| formula | symmetry | functional | volume [Å³/atom] |
|---|---|---|---|
| Cu1 Fe2 S3 | Pnma, No. 62 | GGA-PBEsol | 14.6 |
| Li1 Na3 Po4 S4 Se4 | C222, No. 21 | GGA-PBEsol | 24.5 |